First-principles data

At the LDA level, a sheet of WMoO6 [Pmn21] (2 layers) shows a calculated min. direct gap of 2.039 eV.